DFT results

r2SCAN predicts that chalcopyrite zinc germanium phosphide (-1.5% isotropic strain within the (110) plane) has a hole effective mass mh* harmonically averaged over directions of 0.229 mₑ, an E_strained − E_unstrained of 5.532 meV atom⁻¹ and a mean biaxial stress (tension positive) of -2.951 GPa. When unstrained ZnGeP2 (chalcopyrite, I-42d) is measured, the hole mass is 0.5 m_e.
r²SCAN+D3(BJ) predicts that TiSn4S4Se6 (P3m1) has a hole effective mass mh* harmonically averaged over directions of 0.575 mₑ and a median energy of optical transitions of 4.263 eV.
r²SCAN+D3(BJ) gives C2H8CdI2N4Te2 (P21/c) a hole effective mass mh* harmonically averaged over directions of 2.225 mₑ.
PBEsol gives Mg3Sc2O6 (R3m) (on the lattice of Mg3Ga2O6) a hole effective mass mh* harmonically averaged over directions of 1.261 mₑ.